{"compound": "Ag2Sc6TiV3", "space_group": "I4mm", "method": "DFT-PBEsol", "remark": "not the ground state; doubtful", "cell volume per atom [A^3/atom]": 19}
{"compound": "ordered Sn0.5Ge2.5Pb", "space_group": "Pmm2", "system": "uniaxially strained by -2.25% along [001]", "method": "rSCAN", "cell volume per atom [A^3/atom]": 29}